Computed values

SnMg3Si2O8 in C2/m, -2% biaxial strain in the (100) plane by HSE06 → lattice constant a 12.15 Å, lattice constant b 5.710 Å, lattice constant c 4.853 Å, density 3.724 g/cm³, mean distance to the nearest neighbour 1.768 Å, shortest distance from O to its first shell of neighbours 1.619 Å
Sr4ZnCdSi4O2S12 in P-4 by PBEsol → elastic constant C33 77.32 GPa, elastic constant C44 12.27 GPa, Poisson's ratio (Hill average) 0.322, longitudinal speed of sound in a polycrystal 4.634 km/s, transverse speed of sound in a polycrystal 2.373 km/s, elastic Debye temperature 281.1 K
NaLiH2S2 in Pm by SCAN → mean electron effective mass 0.51 m_e
AlCr2YO6 in R3 by PBEsol (remark: doubtful) → hole mass (harmonic mean over directions) 4.391 m_e
ZrHf2Se3Te3 in P3m1 by HSE06+D3(BJ) → density of states within about 0.2 eV of the Fermi level 0.109 states/eV per atom
Cu3K2RbP2 in R-3m by PBEsol → elastic constant C13 21.86 GPa, elastic constant C33 54.72 GPa, elastic constant C44 19.28 GPa, Poisson's ratio (Hill average) 0.280, longitudinal speed of sound in a polycrystal 3.650 km/s, transverse speed of sound in a polycrystal 2.019 km/s
cubic CuLaO3 by TPSS → density of states within about 0.2 eV of the Fermi level 0.227 states/eV per atom
Pt3MnO6 in Cmmm by PBEsol (remark: not the ground state) → formation energy -0.76 eV/atom
VNbSc2O8 in I-4m2 by HSE06 → density 4.057 g/cm³, mean distance to the nearest neighbour 1.822 Å, lattice constant a 6.833 Å, lattice constant c 6.343 Å, mean distance from the Sc site to its 8 nearest neighbours 2.279 Å
InRhRuHf in P-43m by r2SCAN → energy relative to the F-43m order -8.787 meV/atom
LaVO3 in C2/m by r2SCAN → net magnetic moment 0.00 μB/atom
Nb8Re in I4/mmm, at 12 GPa by r2SCAN+rVV10 → density of states within about 0.2 eV of the Fermi level 0.997 states/eV per atom
C2H8N2 in P21/c, at 2 GPa by DD-r2SCANH → calculated band gap 8.01 eV
Rh in Fm-3m, +2% uniaxial strain along [110] by LDA → density of states within about 0.2 eV of the Fermi level 1.358 states/eV per atom, mean Fermi velocity 5.922 10⁵ m/s
MgTi3Ir4 in R-3m by SevenNet-0 (machine-learned potential) (remark: doubtful: the cell is unstable against strain in DFT) → shear modulus (Hill average) 34.15 GPa, Young's modulus (Hill average) 96.00 GPa, elastic constant C11 259.8 GPa, elastic constant C12 166.4 GPa, elastic constant C13 125.8 GPa, elastic constant C33 199.5 GPa
GaCo3Fe2 in C2/m by PET-OMat-S (machine-learned potential) → volume 11.7 Å³/atom